Compound & Space group & Case & Functional & Remark & Result & experimental value \\
\hline
D022 Mn3Ga & - & - & r2SCAN & - & net magnetic moment μ 0.47 μ_B/atom & saturation moment per atom = 0.1 μB (D0_22) \\
GaSe & - & sheet, on the lattice of GaTe & PBEsol & - & average nearest-neighbour interatomic distance 2.486 angstrom; thickness d from the bottommost to the topmost atom 5.009 angstrom; ⟨d⟩ from the Se site to its 3 NNs 2.539 angstrom & - \\
Ba2HgO3 & C2/c, #15 & - & r2SCAN & doubtful: it includes the strain energy of another functional's geometry & formation energy per atom -1.96 eV atom⁻¹ & - \\
InGaAl2P4 & Pmm2, #25 & - & PBEsol & - & static dielectric constant ε_0 11.9 & - \\
Ti7C3N4 & I4mm, #107 & +1% (001) biaxial strain & PBEsol & - & lattice constant a 3.029 angstrom; unit-cell edge length c 29.62 angstrom; theoretical density 5.222 g/cc; average nearest-neighbour interatomic distance 2.105 angstrom; smallest first-neighbour distance of titanium 2.086 angstrom; maximum first-shell bond length around titanium 2.147 angstrom & - \\
LaYO3 & P-3m1 & - & PBEsol & - & static dielectric constant ε_0 22.0 & LaYO3 (Pnma): static permittivity = 29 (film, La2O3 and Y2O3 combined 1:1) \\
3C-SiC & F-43m & +0.5% biaxial strain in the (001) plane & PBE & - & hole effective mass (harmonic mean over directions) 0.601 mₑ & unstrained SiC (3C, F-43m): hole mass = 0.45 m_e \\
PdCu3As2 & P-4m2 & - & LDA & - & density of states within about 0.2 eV of the Fermi energy 0.344 states/eV per atom & - \\